First-principles data

## Ca2Cu3SbO6 in R-3c, (10-10) surface
DFT-r2SCAN results
surface formation energy: 1.08 J m⁻²

## SrBiSe<sub>2</sub>F(010) surface in Pmn2<sub>1</sub>
r2SCAN+rVV10 results
surface formation energy: 0.27 J m⁻²